DFT results

| Compound | Space group | Case | Functional | Remark | Result |
|---|---|---|---|---|---|
| amorphous In-Ga-Zn oxide (In:Ga:Zn = 10:1:1) | - | In atom (with a share of the trapped electrons; neighbours O at 2.17, 2.20, 2.25 and 2.27 Å; nearest metal In at 2.98 Å; 1.91 Å from the defect) at an O vacancy holding one H (charge -1; as H on metal; the missing O was bonded to 4 In; nearest metals In at 1.7 Å, In at 1.9 Å, In at 2.6 Å, In at 2.6 Å and In at 4.0 Å) | LAK on r2SCAN geometries | such values missed their lab check, which had only other elements; a learned potential made the glass; it may ionize in a larger cell; metals trap two of the electrons, and in HSE06 such forms are almost never as stable as charge +1 | ¹¹⁵In nuclear quadrupole coupling constant (C_Q) 126 MHz; EFG tensor asymmetry 0.53 |
| N substituting for O near the SiO2/Al0.25Ga0.75N interfaces on both polar faces | - | N-face (000-1) Al0.25Ga0.75N/a-SiO2 interface 2, site 5.5 Å into the SiO2, bonded to 2 Si | HSE | one site in one model; this method missed its lab check | a_iso (14N, atom with the most spin, q = 0) 24.2 MHz |
| (-111) facet of monoclinic HfO2 hydroxylated to 2.3 terminal and 2.3 bridging OH sites per nm² | - | band of the O-H stretch of hydrogen-bonded OH bonded to three Hf (one mode per cell) at the reacting site after the step O-H* + O-MoO2Cl* → (O)2MoO2* + HCl (earlier: MoO2Cl2 binds at O-H and loses Cl as HCl), A_cell = 1.3 nm² | r2SCAN+rVV10 | not checked against measurements; other bonds also changed, which the equation doesn't show; the product may have lower forms | out-of-plane IR intensity per cell 45 km/mol |
| the reaction W(CH3)6(g) + (CH3)2NNH2(g) → W(s) + CH3NCH2(g) + HCN(g) + 5 CH4(g) | - | - | ωB97M(2) with measured sublimation enthalpies | the same calculation in ωB97M-V missed its lab check | heat of reaction at 298 K (ΔH) -4.88 eV |
| polar orthorhombic HfO2 (space group 29) with a cation-site Ce fraction of 12.5% | - | +2% biaxially strained (001) film, disorder represented by a single Hf28Ce4O64 SQS, concerted polarization flip via Pbcm as the oxygens pass between cations from one side of their plane to the other | r²SCAN | the same calculation in r2SCAN+rVV10 missed its lab check; real films switch at far lower fields | intrinsic coercive field from max. dE/dP along the path, forward switching 16.5 MV/cm; ideal coercive field from the steepest point of the switching energy profile, backward 16.5 MV/cm |
| zinc-blende GaP | F-43m | Mg on Ga's site next to Mg on Ga's site, charge -1, spin 1/2, about C2v symmetry, nucleus: P with 3 Ga at 2.33 to 2.35 Å and 1 Mg at 2.48 Å, 3.89 Å from the atom with the most spin, mean of 2 alike | PBEsol on HSE06 geometries | probably depends on the cell's size; the isotropic part lacks core polarization; in a test radical the isotropic part was over 25% off the all-electron value | ³¹P Fermi contact hyperfine constant 30.8 MHz; ³¹P anisotropic hyperfine coupling constant b (A∥ = a + 2b) 28.0 MHz |
| arsenic vacancy (V_As) in the vicinity of the Al2O3/In0.5Ga0.5As(110) interface | - | 0.6 Å into the In0.5Ga0.5As from interface 1, the upper (110) face of In0.5Ga0.5As against Al2O3, at a site bonded to 1 Al + 2 Ga + 1 In | HSE | one site in one model; one charge is only metastable; this method missed its lab check; includes rebonding | vertical CTL from q = +1 to q = 0 with respect to the In0.5Ga0.5As VBM 1.19 eV; energy gained by relaxing the defect in charge state 0 from the geometry of charge state +1 0.65 eV; vertical CTL from q = 0 to q = +1 with respect to the In0.5Ga0.5As VBM -0.06 eV; energy gained by relaxing the defect in charge state +1 from the geometry of charge state 0 0.59 eV; ΔQ between the relaxed geometries of charge states +1 and 0 11.3 amu^½ Å |
| hydroxylated MgO(111), with 13.1 bridging OH per nm² | - | band of the antisymmetric N-C stretch of CH3 bonded to N (3 modes per cell) at the reacting site after the step O-H* + Hf(NMe2)4 → O-Hf(NMe2)3* + HNMe2, A_cell = 0.9 nm² | r2SCAN+rVV10 | such values missed their lab check in r2SCAN+rVV10; the product may have lower forms | harmonic band position averaged over modes with intensities as weights 1163 cm⁻¹; harmonic band position after H → D exchange 1169 cm⁻¹ |
| cubic ordered AlSb0.125As0.875 | No. 216 | tin replacing antimony, ordered compound, μi set to the pure elements | HSE | a lower state may be missing; not checked against measurements | defect formation enthalpy with the Fermi energy at midgap 1.80 eV; most stable charge state with the Fermi level at midgap -1 e; formation energy in the +1 charge state with the Fermi level at the valence band maximum 1.87 eV; formation energy in the 0 charge state with the Fermi level at the valence band maximum 1.90 eV; formation energy in the -1 charge state with the Fermi level at the valence band maximum 2.64 eV |
| hydroxylated (0001) slab of hexagonal La2O3 (OH coverage: 10.0 nm⁻²) | - | surface O atom (bonded to H and 2 La; 0.2 Å above the adsorbate-free surface's top heavy atom) beside reacted F2 (split into 2 × F (on La)), areal coverage of 0.83 per square nanometer | HSE06 ΔSCF on r2SCAN+rVV10 geometries | its lab check passed, but had no case like this; one of several forms of this termination; the surface is metastable, as it has a lower form; the substrate's O line converged slowly; other products may be lower; a little less sure, as it converged slowly | ΔEB(O 1s) relative to the substrate line 2.18 eV |
| reaction Hf(NH3)CpCl3* → Hf(NH2)CpCl3* + H* on Hf/N-terminated HfN(100) | - | - | rev-vdW-DF2 | the barrier may be far too high, as the path may not begin at the reactant's lowest pose | N–H distance in the transition state, breaking bond 1.30 Å; imaginary frequency of the transition state (magnitude, rigid slab) 1241 cm⁻¹; net QTAIM charge on the adsorbate in the transition state -0.66 e; zero-point energy contribution to the forward activation barrier -0.03 eV |
| amorphous In-Ga mixed oxide with a molar In-to-Ga ratio of 2:1 | - | O atom (bonded to 2 In and 1 Ga; 3.12 Å from the defect) at interstitial H (charge -1; as H on metal; nearest metals In at 1.9 Å, In at 2.3 Å, Ga at 3.0 Å, Ga at 3.1 Å and In at 3.2 Å) | r²SCAN | not checked against measurements; a learned potential made the glass; usually not the lowest form at this charge; without the cell's charged background, about 0.2 eV higher per unit of positive charge; with the core hole its sign may differ | O 1s BE shift (initial state only) vs. mean O BE of the defect-free film -0.47 eV; initial-state ΔBE(O 1s) vs. the same atom without the defect -0.05 eV |